Calculated properties

tetragonal Ba$_{2}$GaO$_{6}$Sb (P4/mmm)
functional: optB88-vdW
E$_{f}$: -2.42 eV atom⁻¹

trigonal Co$_{2}$NiRu$_{3}$ (P$\bar{3}$m1)
functional: DFT-PBEsol
E$_{f}$: 0.29 eV atom⁻¹

GaAlP2 (P2/m)
functional: DFT-PBE
remark: doubtful: it includes the strain energy of another functional's geometry
E$_{f}$: -0.31 eV atom⁻¹

trigonal As$_{4}$In$_{6}$PSb (P3m1)
functional: PET-OMat-S (machine-learned potential)
E$_{f}$: -0.19 eV atom⁻¹

rhombohedral MnV$_{3}$Zr$_{2}$ (R$\bar{3}$m)
functional: MACE-MPA-0 (machine-learned potential)
E$_{f}$: -0.09 eV atom⁻¹

orthorhombic ordered InP$_{0.8}$As$_{0.2}$ (Imm2)
functional: DFT-PBE
E$_{f}$: -0.24 eV atom⁻¹

wurtzite zinc oxide (P6$_{3}$mc)
functional: SCAN
remark: doubtful: it includes the strain energy of another functional's geometry
E$_{f}$: -1.65 eV atom⁻¹
experimental value: formation enthalpy -348.28 kJ/mol (298.15 K)

tetragonal Co$_{3}$Mn$_{2}$Ni$_{3}$ (P$\bar{4}$m2)
functional: PET-OMat-S (machine-learned potential)
E$_{f}$: -0.02 eV atom⁻¹

cubic C$_{3}$Sn$_{5}$ (P$\bar{4}$3m)
functional: DFT-PBEsol
E$_{f}$: 0.95 eV atom⁻¹

cubic AgAu$_{2}$In (F$\bar{4}$3m)
functional: SevenNet-0 (machine-learned potential)
E$_{f}$: -0.08 eV atom⁻¹

hexagonal Ga$_{2}$NP (P$\bar{6}$m2)
functional: PBE+D3(BJ)
E$_{f}$: 0.43 eV atom⁻¹

monoclinic CoPd (C2/m)
functional: MACE-MPA-0 (machine-learned potential)
E$_{f}$: 0.05 eV atom⁻¹

trigonal MgPbSeTe (P3m1)
functional: r²SCAN+rVV10
E$_{f}$: -0.72 eV atom⁻¹

orthorhombic MoRu$_{3}$Si$_{3}$Ta$_{2}$ (Amm2)
functional: r²SCAN+rVV10
remark: doubtful: it includes the strain energy of another functional's geometry
E$_{f}$: -0.58 eV atom⁻¹

hexagonal palladium(II) selenide (P6$_{3}$/mmc)
functional: PET-MAD-S 1.6 (machine-learned potential)
E$_{f}$: -0.30 eV atom⁻¹

ordered InSe$_{0.5}$S$_{0.5}$, two-dimensional crystal
functional: DFT-r2SCAN
E$_{f}$: -0.69 eV atom⁻¹